First-principles data

formula & symmetry & case & method & computed smallest direct gap [eV] \\
\hline
indium β-alumina (InAl11O17) & - & biaxially strained by +2% in the (10-10) plane & HSE06 & 4.830 \\
LiHTe & Pmc21 & biaxially strained by +1.5% in the (100) plane & PBEsol & 1.884 \\